First-principles data

B3LYP-D4/C-PCM with 12 explicit outer waters predicts that [VCl5(H2O)]⁰(aq) (octahedral coordination, spin singlet) (remark: a species often fell apart among outer waters) has a mean bond length from V to Cl of 2.263 Å, a mean bond length from V to water of 1.935 Å, a number of hydrogen bonds donated to the outer waters of 2 and a number of hydrogen bonds accepted from the outer waters of 3.